Calculated properties

- 3R-AgGaO2: TPSSh computed smallest direct gap 2.777 eV [measured: AgGaO2 (β, cristobalite structure, Pna21): band gap = 2.18 eV]
- Ti3N2 [R-3c]: revTPSS density of states within about 0.2 eV of the Fermi level 0.421 states/eV per atom
- CdPb2ZnO4 [Imm2], pressurized to 5 GPa: HSEsol computed smallest direct gap 2.193 eV
- HfTiZr4Si4 [P4/m], +1% biaxial strain in the (001) plane: r2SCAN+SOC volume 18 Å³ per atom
- HfNi6Ge6 [P6/mmm]: HSE06 density of states within about 0.4 eV of the Fermi level 0.388 states/eV per atom, shear modulus (Hill average) 63.86 GPa, Young's modulus (Hill average) 170.0 GPa, elastic constant C11 222.9 GPa, elastic constant C12 134.1 GPa, elastic constant C13 104.8 GPa
- Nb2MnSe4 [C2/m], (010)-layered antiferromagnetic order: r2SCAN net moment 0.0 μB per atom
- Cd5ZnS2Te4 [Cm], -1.5% biaxial strain in the (001) plane: PBEsol volume 29 Å³ per atom
- CO2 [Fm-3m]: RPA@r2SCAN energy of formation 2.4 eV per atom
- Zr2WAl [P4/mmm], using the Ti2WAl cell parameters: r2SCAN bulk modulus 241 GPa
- YRh3B2 [P6/mmm]: r2SCAN energy of formation -0.8 eV per atom
- As5SbS4Te5 [P3m1]: HSE06+D3(BJ) computed band gap 0.0 eV
- AgInSn [F-43m]: PET-OMat-S (machine-learned potential) bulk modulus 48 GPa
- Fe2PtNi9 [Cmmm], uniaxial strain ∥ [001]: +3%: EAM (force field) volume 11 Å³ per atom
- CoPtPdSi3 [P4mm], pressurized to 20 GPa: rSCAN density of states within about 0.2 eV of the Fermi level 0.414 states/eV per atom
- CsCl-type PdIn, +1.5% (111) biaxial strain: PET-OMAD-S (machine-learned potential) energy relative to the unstrained cell 5.012 meV/atom, mean in-plane stress, positive in tension 3.074 GPa
- CdHfF6 [P-3]: SCAN0 computed band gap 7.0 eV